Within rSCAN, orthorhombic In5GaAs3Sb3 (Pmm2, no. 25) ((100) plane strained biaxially by -0.75%) is found to have a calculated band gap Eg of 0.0 eV. Within revTPSS, 4H hexagonal Ag (-2% [0001] uniaxial strain) (remark: doubtful: the k-mesh, or the interpolation on it, may be too coarse) is found to have an E_strained − E_unstrained of 3.824 meV per atom and a uniaxial stress (tension positive) of -3.370 GPa. monoclinic Sn5Pb4Si (Cm, no. 8) was studied in DFT-HSE06 (remark: doubtful: it includes the strain energy of another functional's geometry), where its ΔEf equals 0.2 eV per atom. tetragonal La2Au3Al4Ge (P-4m2, no. 115) (uniaxial strain ∥ [100]: -3%, transverse dimensions constant) was studied in vdW-DF-cx, where its electronic density of states near the Fermi level (within about 0.2 eV) equals 0.375 states/eV per atom. orthorhombic Y2CuGe6 (Amm2, no. 38) (+2% [010] uniaxial strain) was studied in DFT-PBEsol, where its electronic density of states near the Fermi level (within about 0.2 eV) equals 0.240 states/eV per atom, its E_strained − E_unstrained equals 2.939 meV per atom and its uniaxial stress (tension positive) equals 2.554 GPa. tetragonal Ca2MgHg4Ga3 (P-4m2, no. 115) was studied in DFT-PBEsol, where its bulk elastic modulus equals 56 GPa. Within DFT-HSE06, tetragonal CoCuAuNi2 (P4mm, no. 99) ((001) plane strained biaxially by -0.8%) (remark: doubtful: the cell isn't fully relaxed) is found to have an electronic density of states near the Fermi level (within about 0.2 eV) of 0.340 states/eV per atom, a spin polarization near EF of -34.49 %, a maximum atom-resolved spin moment of 2.329 Bohr magnetons, an E_strained − E_unstrained of 2.064 meV per atom and an average in-plane normal stress (+ tensile, − compressive) of -2.801 GPa. Within MACE-MPA-0 (machine-learned potential), tetragonal BaSr2CaMg4Co4Ga8 (I4/mmm, no. 139) is found to have an average volume per atom of 21 Å³ per atom. Within MEAM (force field), 4H-SiC (P63mc, no. 186) (initially P63mc, polymorph 2) is found to have a relative total energy (R3m phase taken as zero) of 0.97 meV per atom. Within HSE03, CdY2Cu2 (P4/mbm) is found to have an electronic density of states near the Fermi level (within about 0.2 eV) of 0.786 states/eV per atom. Within SevenNet-l3i5 (machine-learned potential), hexagonal GdHgGa (P63/mmc, no. 194) is found to have a lowest zone-center optical phonon frequency (negative if imaginary) of -74.33 cm^-1. Y2Cr2C3 (C2/m) was studied in AM05, where its electronic density of states near the Fermi level (within about 0.2 eV) equals 0.661 states/eV per atom.